Computed values

P42/nmc ZrO2(100) on Fm-3m Li3Sb(110) | r²SCAN+rVV10 with HSE06 band edges | valence band offset ΔE_v (positive if lower in Li3Sb): -4.42 eV | conduction band offset ΔE_c (positive if lower in Li3Sb): 0.243 eV
PbSb2O6-type SrSb2O6 | r²SCAN | crystal density: 5.42 g/cm³ | signed distance to the hull of all other phases (positive above): -104 meV atom⁻¹ | E_coh: 4.74 eV/atom